Computed values

PBEsol + Kubo-Greenwood predicts that randomly placed Co vacancies in CoSi2 in Fm-3m, #225 (9% of Co sites, equivalent to 2.9 per 100 total lattice sites, no thermal vibrations, isotropic average) (remark: not checked against measurements) has a residual electrical resistivity of 25.5 μΩ-cm and a ρ_res/c (c = defect concentration) of 8.8 μΩ cm per % of sites.